DFT results

HSE06 gives Li substituting for Ag in AgGaTe2 (space group I-42d) (1 in 8) (remark: doubtful: it includes the strain energy of another functional's geometry) an energy of substitution of -1.40 eV.

WC predicts that Ga on the Al site (Ga_Al) (9-fold site) in PdAl3 (space group Pnma) (1 out of 24) (remark: doubtful: it includes the strain energy of another functional's geometry) has an energy of substitution of 0.15 eV.

r²SCAN+SOC predicts that W substituting for Zr in ZrAgZn2 (space group P4/mmm) (1 in 8) (remark: doubtful: it includes the strain energy of another functional's geometry) has an energy of substitution of 1.51 eV.

r2SCAN predicts that Sn on the Sb site (Sn_Sb) in Ba3MnSb2O9 (space group P-3m1) (1 out of 4) has an energy of substitution of -0.46 eV.

r²SCAN+SOC predicts that As on the Sn site (As_Sn) (10-fold site) in Pd2AgSn4 (space group R-3m) (1 out of 16) (remark: doubtful: it includes the strain energy of another functional's geometry) has an energy of substitution of 0.33 eV.

r2SCAN gives Mg on the Ge site (Mg_Ge) in Cr3Si-type V3Ge (1 out of 8) an energy of substitution of 3.42 eV.

HSE06 predicts that Zn substituting for In in wolframite InTaO4 (space group P2/c) (1 in 4) has an energy of substitution of 3.49 eV.

r2SCAN predicts that Hg on the Ga site (Hg_Ga) (site 1 of 5) in InGa5P2As4 (space group Pmm2) (1 out of 10) has an energy of substitution of 1.91 eV.

WC gives Ga on the Hg site (Ga_Hg) (site 6 of 7) in Hg7Se3Te4 (space group Cm) (1 out of 21) (remark: doubtful: it includes the strain energy of another functional's geometry) an energy of substitution of -0.03 eV.

AM05 gives Sc on the Cu site (Sc_Cu) in Cu2Al3 (space group P-3m1) (1 out of 18) (remark: doubtful: it includes the strain energy of another functional's geometry) an energy of substitution of 1.82 eV.

r²SCAN+rVV10 predicts that Al substituting for Ni in NiSi (space group Pmmn) (1 in 16) (remark: doubtful: it includes the strain energy of another functional's geometry) has an energy of substitution of 2.49 eV.

SOGGA predicts that Mo on the Co site (Mo_Co) in Heusler Co2MnGa (1 out of 16) (remark: doubtful: it includes the strain energy of another functional's geometry) has an energy of substitution of 1.28 eV.

MACE-MPA-0 (machine-learned potential) predicts that Mn on the Fe site (Mn_Fe) (site 4 of 5) in Fe5Co3B4 (space group Cm) (1 out of 15) has an energy of substitution of -0.20 eV.

r2SCAN predicts that S on the O site (S_O) in Zr4O (space group Pm-3m) (1 out of 7) has an energy of substitution of 2.77 eV.

r2SCAN predicts that Mg substituting for Li in KLi2LuSb2 (space group P-3m1) (1 in 18) has an energy of substitution of 1.23 eV.

PBEsol predicts that Si on the Al site (Si_Al) in LaAg3Al2 (space group P6/mmm) (1 out of 12) has an energy of substitution of 0.31 eV.

r²SCAN+rVV10 predicts that a substitutional Zn impurity (Zn_Ti) in hcp Ti (1 out of 36) has an energy of substitution of -0.33 eV.

PBEsol gives Bi substituting for Zn in Zn2SiO4 (space group I-42d) (1 in 8) an energy of substitution of 3.22 eV.

PET-MAD-S 1.6 (machine-learned potential) predicts that Ge substituting for Si (site 4 of 4) in PtSi4P4 (space group P1) (1 in 16) has an energy of substitution of 0.34 eV.

MS-PBEl predicts that Se on the Sb site (Se_Sb) (next to 4 Ga) in Ga3Al2P3Sb2 (space group R3m) (1 out of 8) (remark: doubtful: it includes the strain energy of another functional's geometry) has an energy of substitution of -0.14 eV.

LDA predicts that Sr substituting for Ca in Ca2NI (space group P63/mmc) (1 in 16) (remark: doubtful: it includes the strain energy of another functional's geometry) has an energy of substitution of 0.38 eV.

PBEsol gives Na on the Li site (Na_Li) in LiPbBr3 (space group P21/m) (1 out of 6) (remark: doubtful: it relaxed to a cell whose proportions differ from the given one's by over 8%) an energy of substitution of 0.14 eV.

r²SCAN+D3(BJ) predicts that Pb on the In site (Pb_In) (site 1 of 4) in In4Se3S (space group R3m) (1 out of 16) has an energy of substitution of 1.49 eV.

MS-PBEl predicts that Pb on the In site (Pb_In) in InAsO4 (space group Cmcm) (1 out of 8) (remark: doubtful: it includes the strain energy of another functional's geometry) has an energy of substitution of 2.30 eV.